DFT results

formula	symmetry	theory	remark	energy relative to the composition-weighted average of TiC and NbC in their Fm-3m forms [meV per atom]
TiNb3C4	Pm-3m	PBEsol	doubtful	-29.70